DFT results

At the hybrid DFT (HSE06) level, indium (In) (Cmcm, orthorhombic) (remark: doubtful: it includes the strain energy of another functional's geometry) shows a relative total energy (I4/mmm phase taken as zero) of 5.38 meV per atom.
At the HSE03 level, L12 PdCu₃ (remark: doubtful: it includes the strain energy of another functional's geometry) shows a relative total energy (I4/mmm phase taken as zero) of -8.82 meV per atom.
According to hybrid DFT (HSE06), NiCu3 (P4/mmm) (remark: doubtful: it includes the strain energy of another functional's geometry) has a relative total energy (I4/mmm phase taken as zero) of 6.01 meV per atom.
According to DFT (r2SCAN), BaMg₂As₂ (Fddd, orthorhombic) has a relative total energy (I4/mmm phase taken as zero) of 30.54 meV per atom.
According to HSE12s, TaPt₂ (Immm, orthorhombic) (remark: doubtful: it includes the strain energy of another functional's geometry) has a relative total energy (I4/mmm phase taken as zero) of 45.63 meV per atom.
According to hybrid DFT (HSE06), MoNi₃ (P6₃/mmc, hexagonal) (remark: doubtful: it includes the strain energy of another functional's geometry) has a relative total energy (I4/mmm phase taken as zero) of 51.67 meV per atom.
At the hybrid DFT (HSE06) level, BaO2 (I41/amd) (remark: doubtful: it includes the strain energy of another functional's geometry) shows a relative total energy (I4/mmm phase taken as zero) of 1418 meV per atom.
At the RPA@r²SCAN level, Ni2CuIn (Fm-3m) shows a relative total energy (I4/mmm phase taken as zero) of 16.51 meV per atom.
According to EAM (force field), Pd2Au (C2/c) has a relative total energy (I4/mmm phase taken as zero) of -3.00 meV per atom.
At the WC level, RhPtAl₂ (Fm3̄m, cubic) (remark: doubtful: it includes the strain energy of another functional's geometry) shows a relative total energy (I4/mmm phase taken as zero) of 28.45 meV per atom.
At the RPA@r²SCAN level, Pt₂CuIn (Fm3̄m, cubic) shows a relative total energy (I4/mmm phase taken as zero) of 73.12 meV per atom.
According to DFT-PBEsol, BaMg₂Sb₂ (C2/c, monoclinic) has a relative total energy (I4/mmm phase taken as zero) of 60.04 meV per atom.
At the hybrid DFT (HSE06) level, L12 TiAl3 (Pm-3m) (remark: doubtful: it includes the strain energy of another functional's geometry) shows a relative total energy (I4/mmm phase taken as zero) of 29.77 meV per atom.
At the r²SCAN+SOC level, Ta₂Ru (P3̄m1, trigonal) (remark: doubtful: it includes the strain energy of another functional's geometry) shows a relative total energy (I4/mmm phase taken as zero) of -0.47 meV per atom.
According to HSE12, RuIr₃ (Pm3̄m, cubic) (remark: doubtful: it includes the strain energy of another functional's geometry) has a relative total energy (I4/mmm phase taken as zero) of -10.59 meV per atom.